When Zn substituting for Ag in Y2PdAg (Fm-3m) (1 in 8) is calculated with r²SCAN, the D(E) averaged from about 0.4 eV below to about 0.4 eV above EF is 0.637 states/eV per atom.
We ran GGA-PBEsol on a substitutional Bi impurity at the Sn site in NiAs-type PtSn (substitution level 1/16) and found that its D(E) averaged from about 0.4 eV below to about 0.4 eV above EF is 0.388 states/eV per atom.
We ran AM05 on a substitutional Pt impurity at the Au site (next to 2 Au, 2 In and 3 Sn) in Au₄InSn₂ (Pbam, orthorhombic) (substitution level 1/16) (remark: doubtful) and found that its D(E) averaged from about 0.4 eV below to about 0.4 eV above EF is 0.317 states/eV per atom.
We ran SG4 on a substitutional Ga impurity at the Au site in Nb₃Au (Pm3̄n, cubic) (substitution level 1/8) and found that its D(E) averaged from about 0.4 eV below to about 0.4 eV above EF is 1.123 states/eV per atom.
When K substituting for Sr in Sr2CoPdN (P4/mmm) (1 in 12) is calculated with GGA-PBEsol, the D(E) averaged from about 0.4 eV below to about 0.4 eV above EF is 0.468 states/eV per atom.
When YFe₄Si₂ (P4₂/mnm, tetragonal) is calculated with HISS, the D(E) averaged from about 0.4 eV below to about 0.4 eV above EF is 0.355 states/eV per atom, the spin polarisation near the Fermi level is -15.44 % and the largest local magnetic moment (spin contribution) is 2.889 μB.
We ran r²SCAN on a substitutional Au impurity at the Ir site (site 1 of 3) in Y₂Ir₄NiGa₃ (C222, orthorhombic) (substitution level 1/12) and found that its D(E) averaged from about 0.4 eV below to about 0.4 eV above EF is 0.589 states/eV per atom.
We ran r²SCAN on a neutral Sn-site vacancy (site 3 of 3) in Sr₂Pd₃InSn₄ (P4̄m2, tetragonal) (30-atom host supercell) and found that its D(E) averaged from about 0.4 eV below to about 0.4 eV above EF is 0.457 states/eV per atom.
When a substitutional Sb impurity at the Se site (site 7 of 7) in Mo₃VSe₇Te (P3m1, trigonal) (dopant: Sb, 3.57%) is calculated with r²SCAN+D3(BJ), the D(E) averaged from about 0.4 eV below to about 0.4 eV above EF is 0.273 states/eV per atom, the spin polarisation near the Fermi level is -3.70 %, the net spin magnetisation per cell is 3.891 μB and the largest local magnetic moment (spin contribution) is 1.136 μB.
We ran SOGGA on a substitutional Cs impurity at the Ba site in Ba₂P (Cmce, orthorhombic) (substitution level 1/16) and found that its D(E) averaged from about 0.4 eV below to about 0.4 eV above EF is 0.635 states/eV per atom.
When a substitutional Sn impurity at the Ga site in niobium gallium carbide MAX phase (substitution level 1/8) is calculated with HSE12, the D(E) averaged from about 0.4 eV below to about 0.4 eV above EF is 0.289 states/eV per atom.
When a substitutional Hf impurity at the Ca site in CaTi₂O₄ (Cmcm, orthorhombic) (substitution level 1/6) is calculated with GGA-PBEsol, the D(E) averaged from about 0.4 eV below to about 0.4 eV above EF is 0.462 states/eV per atom.
We ran r²SCAN on a neutral Pt-site vacancy (site 5 of 5) in Pt₁₂AgZn₃ (P4/mmm, tetragonal) (32-atom host supercell) and found that its D(E) averaged from about 0.4 eV below to about 0.4 eV above EF is 0.727 states/eV per atom.
We ran r²SCAN on HfTiZn2 (Fm-3m) and found that its D(E) averaged from about 0.4 eV below to about 0.4 eV above EF is 0.532 states/eV per atom.
We ran LDA on Al substituting for Ru in hcp Ru (P63/mmc) (1 in 36) and found that its D(E) averaged from about 0.4 eV below to about 0.4 eV above EF is 0.842 states/eV per atom.
When In substituting for Ti (site 1 of 2) in NbTi2SnS8 (C2) (1 in 8) is calculated with r²SCAN, the D(E) averaged from about 0.4 eV below to about 0.4 eV above EF is 0.259 states/eV per atom.